Computed values

| Crystal | Space group | System | Functional | Remark | Result |
|---|---|---|---|---|---|
| isolated Pt atom on defective free-standing ML 1T-TiS$_2$ (one V_S, upper S sublayer) | - | - | HSE06+rVV10 on r2SCAN+rVV10 geometries | not checked against measurements | barrier to pass through the sheet from where it lands (from above) 2.06 eV; barrier to pass through the sheet from where it lands (from below) 1.46 eV |
| oxygen vacancy in amorphous In–Ga–Zn–O (In:Ga:Zn = 5:1:6) | - | arithmetic mean over O sites with 4-fold coordination by In | DFT-r2SCAN | a learned potential made the glass; not checked against measurements | energy relative to the average O site (charge +2) 0.14 eV |
| α-quartz SiO2(0001) with 9.7 geminal silanols per nm² | - | etch step (*O)SiF3 + COF2(g) → *OCOF + SiF4(g) (COF2 breaking the last Si-O back bond; once the site has reacted with 1 HF), 1.44 nm² cell | rev-vdW-DF2//r2SCAN+rVV10 | not checked against measurements; includes a rearrangement after desorption | desorption energy of the gaseous product -0.31 eV |
| breaking of the Si-N bond by OH⁻(aq) in SiN_x modeled as the cluster Si(NHSiH$_3$)$_2$(NH$_2$)-NH$_2$ | - | plus 3 explicit H2O, etchant conc. 1 M, proceeding associatively | r2SCAN-D4/SMD//B3LYP-D4 | this method missed its lab check; the change with temperature is unreliable; ωB97M-V's Si-N barriers are far below those from measured etch rates | log10 of the Eyring rate per bond in s⁻¹ (80 °C, 1 mol/L of etchant) 2.9 |
| a-In-Ga-O (cation ratio In:Ga = 1:1) | - | O atom (neighbours Ga at 1.89 Å (which has 4 O), In at 2.05 Å (4 O), In at 2.10 Å (5 O); 2.53 Å from the defect) at an O vacancy (charge +2; the missing O was bonded to 3 In and 1 Ga; nearest metals In at 2.2 Å, Ga at 2.3 Å, In at 2.5 Å, In at 2.6 Å and Ga at 3.8 Å), broadening of 1 eV, energy axis shifted so the ZnO peak matches experiment | r2SCAN with half a core hole | not checked against measurements; a learned potential made the glass | peak cross-section of the O K-edge absorption (1st of 3 peaks) 1.09 Mb; peak cross-section of the O K-edge absorption (2nd of 3 peaks) 1.19 Mb; peak cross-section of the O K-edge absorption (3rd of 3 peaks) 0.41 Mb |
| wurtzite zinc(II) oxide | - | point defect $\mathrm{Se_{O}}$, defect charge of +2 | DFT-r2SCAN | - | Bader charge of O (mean over 2 atoms 3.3 Å from the defect's centre) -1.26 e; Bader charge of Zn (one atom 3.3 Å from the defect's centre) 1.28 e; Bader charge of Zn (one atom 3.4 Å from the defect's centre) 1.28 e; Bader charge of O (mean over 2 atoms 3.4 Å from the defect's centre) -1.26 e; Bader charge of O (mean over 2 atoms 3.5 Å from the defect's centre) -1.26 e; Bader charge of O (one atom 4.7 Å from the defect's centre) -1.28 e |
| gaseous SeCl3 | - | name: selenium trichloride | ωB97M-V//ωB97X-D3(BJ) | - | Cl 3p share of the orbital emptied by vertical ionization 52 %; Se 4p share of the orbital emptied by vertical ionization 43 %; root-mean-square radius of the orbital emptied by vertical ionization 2.0 Å |
| Ir/Cu(111) (single adatom, B step, triangular microfacet) | - | - | RPBE | the same calculation in r2SCAN+rVV10 missed its lab check on metal adatoms; the adatom is metastable, as it's lower once it enters or rearranges the surface | adsorption energy at the step's foot, from the free atom (negative if bound) -4.716 eV |
| aqueous [Cd(HO2)(H2O)5]⁺ | - | octahedral, singlet, ligand bound by 1 O, protonated at O; ligand, in any protonation state: peroxide | ωB97M-V/SMD//B3LYP-D4 with 12 explicit outer waters | - | total intrinsic atomic orbital charge on the outer waters 0.32 e |
| diamond cubic silicon | Fd-3m | ($\mathrm{Sn_{Si}}$ + $\mathrm{F_{i}}$) complex, charge 0, spin 1/2, about Cs symmetry, nucleus: Si with 4 Si at 2.33 to 2.36 Å, 5.42 Å from the atom with the most spin, mean of 2 alike | DD-PBE0 on HSE06 geometries | this charge is never the stable one; probably depends on the cell's size | net spin on the atom (in its Voronoi cell) 0.018 electrons |
| N dopant at the O site of amorphous In-Ga-O with cation ratio In:Ga = 1:2 | - | on a fourfold-coordinated O site with Ga neighbors at 1.88, 1.94, 2.03 and 2.07 Å in the defect-free host | DD-PBE0 | a learned potential made the glass; not checked against measurements, and a related check on crystals missed; one site in one model | reaction energy of filling the O vacancy (negative if favourable) (from ½N2, charge 0 when empty and -1 when filled, Fermi level at the conduction band minimum) -0.18 eV; reaction energy of filling the O vacancy (negative if favourable) (from ½N2, charge +2 when empty and -1 when filled, Fermi level at the conduction band minimum) -1.31 eV |
| acetylacetone (enol) adsorbed on hydroxylated bixbyite In2O3(111), with 3.4 bridging OH per nm² | - | coverage 0.56 per nm², reacted: split into C5H7O2 (on In) and H (on O), 1 O-H bond opened | rev-vdW-DF2//r2SCAN+rVV10 | not checked against measurements; other products may be lower | reactive adsorption energy from the gas (negative if exothermic) -1.33 eV |